{"compound": "Ba2Ru7O18", "space_group": "P-1", "system": "neutral Ba vacancy, Ba-rich", "method": "r2SCAN", "unrelaxed formation energy [eV]": 8.91, "change of net moment [μB]": 2}
{"compound": "Sr₆YRh(BO₃)₆", "space_group": "R3̄", "system": "pair of Sr_Y and Y_Sr antisite defects, charge: 0", "method": "r2SCAN", "energy to exchange two nearby atoms [eV]": 0.79}
{"compound": "Co₃Ga", "space_group": "Fm3̄m", "system": "(111)-oriented surface, outermost layer a half layer of Co, subsurface Co and Co", "method": "r2SCAN", "work function [eV]": 4.76}
{"compound": "Ca0.5Sr3.5IrO6", "space_group": "R-3c", "system": "random alloy", "method": "HSE06", "calculated band gap [eV]": 1.39}
{"compound": "ZrMoGe", "space_group": "Pnma", "system": "(001)-oriented surface, outermost layer Zr, subsurface Ge", "method": "r2SCAN", "outer atoms move out from slab middle (Zr) [Å]": -0.16}
{"compound": "IrSbS", "space_group": "Pbca", "system": "H interstitial (Hᵢ)", "method": "r2SCAN with HSE06 band edges", "zero phonon line (hole capture at charge -1) [eV]": 1.41, "relaxation energy (hole capture at charge -1) [eV]": 0.34, "emission peak if radiative (hole capture at charge -1) [eV]": 1.07, "emission width at 300 K (hole capture at charge -1) [eV]": 0.43}
{"compound": "X2-YSO", "space_group": "C2/c", "system": "Mg-for-Y substitution (Mg_Y), on the 8f position with (x, y, z) = (0.14, 0.12, 0.84)", "method": "HSE06", "transition level above valence band (+2/+1) [eV]": 0.95, "transition level below conduction band (+2/+1) [eV]": 5.55, "transition level above valence band (+1/-1) [eV]": 1.47, "transition level below conduction band (+1/-1) [eV]": 5.03}
{"compound": "Hf2Ru3Sb2", "space_group": "R3m", "system": "(01-12) surface, ending in half a plane of Ru over 2 Sb, from the bulk band edges", "method": "r2SCAN", "ionization potential [eV]": 4.40}
{"compound": "2H-tungsten disulfide", "system": "Mo–Cl complex (Mo_W–Cl_S)", "method": "r2SCAN", "lowest energy found relative to the nearest pair (charge +1, 3.96 Å apart) [eV]": 0.05, "lowest energy found relative to the nearest pair (charge +1, 4.6 Å apart) [eV]": 0.06, "lowest energy found relative to the nearest pair (charge +1, 5.06 Å apart) [eV]": 0.06}
{"compound": "ScFe₆Ga₆", "space_group": "Immm", "system": "neutral vacancy on the Ga sublattice (V_Ga), at (0, 0.33, 0), Wyckoff 4g, in the Ga-rich regime", "method": "r2SCAN", "unrelaxed formation energy [eV]": 2.26, "change of net moment [μB]": 0.2}
{"compound": "AlF3", "space_group": "Cmcm", "system": "(001) surface, ending in half a plane of F over F and Al, from the bulk band edges", "method": "HSE06", "ionization potential [eV]": 13.25}
{"compound": "AuV₂S₄", "space_group": "Imm2", "system": "(031)-oriented surface, outermost layer V, subsurface S and S", "method": "r2SCAN", "work function [eV]": 5.51}
{"compound": "Ba2Gd2O5", "space_group": "P4mm", "system": "(100) surface, ending in Ba2O2 over Gd2O3, from the bulk band edges", "method": "HSE06", "electron affinity [eV]": 0.50}
{"compound": "Tl₄Si₅O₁₂", "space_group": "C2/c", "system": "(111̄)-oriented surface, outermost layer O, subsurface O and 2 O, from the bulk band edges", "method": "r2SCAN", "electron affinity [eV]": 2.18}
{"compound": "wurtzite gallium nitride", "space_group": "P6₃mc", "system": "Ca–As complex (Ca_Ga–As_N)", "method": "HSE06", "remark": "As_N–Ca_Ga can rearrange into a lower defect", "transition level above valence band (+3/+2) [eV]": 0.40, "transition level below conduction band (+3/+2) [eV]": 2.80, "transition level above valence band (+2/+1) [eV]": 0.52, "transition level below conduction band (+2/+1) [eV]": 2.67, "transition level above valence band (+1/0) [eV]": 0.70, "transition level below conduction band (+1/0) [eV]": 2.49}
{"compound": "SnTe", "space_group": "Pnma", "system": "Sb on Te's site", "method": "r2SCAN+rVV10 with HSE06 band edges", "transition level above valence band (0/-1) [eV]": 0.00, "transition level below conduction band (0/-1) [eV]": 0.46}
{"compound": "Ba₂LaMoO₆", "space_group": "C2/m", "system": "(111̄)-oriented surface, outermost layer O, subsurface Ba, from the bulk band edges", "method": "HSE06", "electron affinity [eV]": 1.12}
{"compound": "FeCo₃Ga₂", "space_group": "P3̄m1", "system": "(101̄0)-oriented surface, outermost layer FeCo₂Ga, subsurface FeCo₂Ga and, on the other side, outermost layer Co₂Ga₂, subsurface FeCo₂Ga", "method": "r2SCAN", "mean surface energy [J/m²]": 2.28, "mean tensile surface stress averaged over directions [N/m]": 2.1}
{"compound": "TaNbC", "space_group": "P3m1", "method": "r2SCAN", "calculated band gap with spin-orbit coupling [eV]": 0.00}
{"compound": "In₂Te₂Se", "space_group": "Cc", "system": "Te on the Se site (Te_Se), in the growth limit that most favours this defect", "method": "r2SCAN+rVV10 with HSE06 band edges", "formation energy with Fermi level in mid gap [eV]": -0.01}
{"compound": "HfZrO4", "space_group": "Pc", "system": "La on Hf's site next to Sr on Hf's site, an ordered alloy", "method": "PBE0", "remark": "the host may rearrange around La_Hf–Sr_Hf(-1)", "binding energy (positive if they attract) (La_Hf(-1) + Sr_Hf(0) → La_Hf–Sr_Hf(-1)) [eV]": -0.03}
{"compound": "beta-tantalum oxynitride", "space_group": "P2₁/c", "system": "Ti-for-Ta substitution (Ti_Ta)", "method": "r2SCAN with HSE06 band edges", "transition level above valence band (+3/+2) [eV]": 0.69, "transition level below conduction band (+3/+2) [eV]": 2.43}
{"compound": "La₃Au₃Sb₄", "space_group": "I4̄3d", "system": "neutral vacancy on the Sb sublattice (V_Sb), Sb-rich chemical potentials", "method": "r2SCAN+rVV10", "remark": "ends as Au on Sb's site beside a vacancy of Au", "unrelaxed formation energy [eV]": 3.13}
{"compound": "Na₂YbCdSb₂", "space_group": "Pmc2₁", "system": "(011)-oriented surface, outermost layer Na, subsurface Yb", "method": "r2SCAN+rVV10", "work function [eV]": 2.34}
{"compound": "CuSe2", "space_group": "Pnnm", "system": "(101) surface, ending in Se over Cu", "method": "r2SCAN", "tensile surface stress averaged over directions [N/m]": 2.0}
{"compound": "GaAlTe3", "space_group": "Cc", "system": "interstitial H", "method": "DD-RSH-CAM", "transition level above valence band (+1/-1) [eV]": 0.87, "transition level below conduction band (+1/-1) [eV]": 0.73}
{"compound": "SrZrO3", "space_group": "Pnma", "system": "(001) surface, ending in 2 O over O, from the bulk band edges", "method": "r2SCAN", "ionization potential [eV]": 6.27}
{"compound": "MgSn2O3", "space_group": "Pnma", "system": "F on O's site, site 4c at 0.04 0.25 0.27", "method": "r2SCAN with HSE06 band edges", "remark": "further charges may be stable", "unpaired electrons (charge +1)": 0.00, "unpaired electrons (charge 0)": 1}
{"compound": "Sr₃VMnO₇", "space_group": "I4/mmm", "system": "statistically disordered mixed crystal", "method": "r2SCAN+U", "mean nearest neighbour distances (V–O) [Å]": 1.91, "mean nearest neighbour distances (Mn–O) [Å]": 1.99}
{"compound": "Cs₃BiO₃", "space_group": "P2₁3", "system": "(100)-oriented surface, outermost layer O, subsurface Cs, BiO and Cs₂O", "method": "r2SCAN+rVV10", "outer atoms move out from slab middle (O) [Å]": -0.33}
{"compound": "BaSrAs₂", "space_group": "P6̄2m", "system": "(112̄0)-oriented surface, outermost layer 2 Ba, subsurface Ba, from the bulk band edges", "method": "HSE06", "ionization potential [eV]": 1.93}
{"compound": "AgGeNbO₅", "space_group": "C2/c", "system": "(110)-oriented surface, outermost layer O, subsurface AgGeO", "method": "r2SCAN", "surface energy [J/m²]": 0.80}